Computed values

formula  symmetry  case  functional  remark  result
Ta2Nb5Rh  I4/mmm  neutral antisite Rh on the Nb sublattice (RhNb) (next to 2 Nb, 2 Rh and 4 Ta), 32-atom cell  hybrid DFT (HSE06)  -  density of states within about 0.4 eV of the Fermi level 0.633 states/eV per atom
Hf3Zr4VN8  R-3m  neutral Zr vacancy defect (Va_Zr) (site 2 of 2), 32-atom cell  DFT (r2SCAN)  -  density of states within about 0.4 eV of the Fermi level 0.252 states/eV per atom; spin polarisation near the Fermi level 5.63 %; net spin moment of the cell 4.322 μB; largest spin moment on one atom 1.865 μB
Ti3Sn  Pm-3m  -  HSEsol  -  density of states within about 0.4 eV of the Fermi level 0.883 states/eV per atom
CaPt2ZnSi  P4/nmm  neutral Zn vacancy defect (VZn), 30-atom cell  GAM  -  density of states within about 0.4 eV of the Fermi level 0.457 states/eV per atom
YMn2Al5  I4/mmm  neutral Mn vacancy defect (VMn), 32-atom cell  HSE12s  -  density of states within about 0.4 eV of the Fermi level 0.320 states/eV per atom; spin polarisation near the Fermi level -30.47 %; net spin moment of the cell 25.97 μB; largest spin moment on one atom 4.075 μB
Ba2InTe4  P2_1/m  -  r2SCAN+D4  doubtful: the k-points may have missed a band edge, or a crossing of bands  density of states within about 0.4 eV of the Fermi level 0.027 states/eV per atom
Ir3PtGe4  Pm  -  hybrid DFT (HSE06)  -  density of states within about 0.4 eV of the Fermi level 0.246 states/eV per atom
Sr2MgRh4Ge3  C222  Ga-for-Ge substitution (GaGe) (4-fold site), 1 in 9  hybrid DFT (HSE06)  -  density of states within about 0.4 eV of the Fermi level 0.311 states/eV per atom
Ca2AgSi3  Fmmm  -  rev-vdW-DF2  -  density of states within about 0.4 eV of the Fermi level 0.235 states/eV per atom
Ca5InGa2  Fmmm  neutral native In interstitial (In_i), 32-atom cell  DFT (LDA)  -  density of states within about 0.4 eV of the Fermi level 0.759 states/eV per atom
VWCo2Ge2  Pmn2_1  -  SOGGA  -  density of states within about 0.4 eV of the Fermi level 0.785 states/eV per atom
Zr4NiPd3Bi4  Fmm2  -  vdW-DF2  -  density of states within about 0.4 eV of the Fermi level 0.779 states/eV per atom
GaAlNAs  P222_1  neutral As vacancy defect (VAs), 32-atom cell  r2SCAN+D3(BJ)-ATM  -  density of states within about 0.4 eV of the Fermi level 0.132 states/eV per atom
MgLaSn  P6_3/mmc  Ag-for-Mg substitution (AgMg), 1 in 12  mBEEF  -  density of states within about 0.4 eV of the Fermi level 0.524 states/eV per atom
CuAl2-type dichromium boride  -  F-for-B substitution (FB), 1 in 8  DFT (LDA)  -  density of states within about 0.4 eV of the Fermi level 1.014 states/eV per atom
TiRuFeAl  F-43m  Os-for-Ru substitution (OsRu), 1 in 8  DFT (r2SCAN)  -  density of states within about 0.4 eV of the Fermi level 0.781 states/eV per atom; spin polarisation near the Fermi level -70.05 %; net spin moment of the cell 7.278 μB; largest spin moment on one atom 1.632 μB
TaMo2RuGe8  Pm  -  hybrid DFT (HSE06)  -  density of states within about 0.4 eV of the Fermi level 0.187 states/eV per atom
MgRh2Si  Cmcm  neutral Mg vacancy, 24-atom cell  DFT (PBEsol)  -  density of states within about 0.4 eV of the Fermi level 0.585 states/eV per atom
CaLa2Ni4Ga2  C2/m  Co substituting for Ni (4-fold site), 1 in 12  DFT (PBEsol)  -  density of states within about 0.4 eV of the Fermi level 0.696 states/eV per atom
Ge6SiC  P1  neutral Ge vacancy (site 1 of 6), 32-atom cell  DFT (r2SCAN)  -  density of states within about 0.4 eV of the Fermi level 0.190 states/eV per atom
Mg4Au5Al  P4/mmm  neutral Au vacancy defect (VAu) (site 1 of 3), 40-atom cell  DFT (PBEsol)  doubtful  density of states within about 0.4 eV of the Fermi level 0.263 states/eV per atom
Ti4Ni3  R-3  -  r2SCAN+rVV10  -  density of states within about 0.4 eV of the Fermi level 1.174 states/eV per atom
LaNiO2  P4/mmm  Cr-for-Ni substitution (CrNi), 1 in 8  DFT (PBEsol)  -  density of states within about 0.4 eV of the Fermi level 0.257 states/eV per atom; spin polarisation near the Fermi level 14.74 %; net spin moment of the cell 1.973 μB; largest spin moment on one atom 2.446 μB
NbCo4Pt  F-43m  -  vdW-DF2  -  density of states within about 0.4 eV of the Fermi level 1.487 states/eV per atom; spin polarisation near the Fermi level -54.27 %; largest spin moment on one atom 1.131 μB